| Crystal | Symmetry | System | Functional | Remark | Density of states within about 0.4 eV of the Fermi level [states/eV per atom] |
|---|---|---|---|---|---|
| HfNbW4Zr2Si8 | Pm | - | DFT-LDA | - | 0.521 |
| Pt3S2Se4 | P3m1 | phosphorus incorporated on the sulfur sublattice (P_S) (site 2 of 2), 1 in 8 | r2SCAN meta-GGA | doubtful: the average over energy may be far from the value at the Fermi level itself, and can even change the other way | 0.177 |
| ordered WGe0.5Si1.5 | Cm | gallium incorporated on the germanium sublattice (Ga_Ge), 25% Ga | vdW-DF-cx | - | 0.205 |
| ordered Sn0.5Ge0.25Si0.25 | P3m1 | - | WC | - | 0.131 |
| CaIn2 | P6_3/mmc | neutral missing calcium atom (V_Ca), 36-atom cell | PW91 | - | 0.213 |
| Hf3Zr5N8 | P-6m2 | - | DFT (PBE) | - | 0.248 |
| CN5Zr6 | C2/m | - | SCAN | - | 0.286 |
| TiTaC2 | R-3m | - | DFT (PBEsol) | - | 0.291 |